Sr3TaGa2O9 (space group P-3m1), neutral Sr vacancy (site 1 of 2), 30-atom cell, from the pure elements / SevenNet-0 (machine-learned potential) / ΔEf 8.6 eV